2L GaSe (parallel, AbbA BccB → AbbA CaaC midpoint), stacking written from the bottom layer up, anion sites capitalized, field D/ε0 applied normal to the layers, positive toward the top, no relaxation in the field by r2SCAN+rVV10 (remark: not checked against measurements) → energy relative to AbbA BccB stacking at 2 V/nm 13.48 meV per unit cell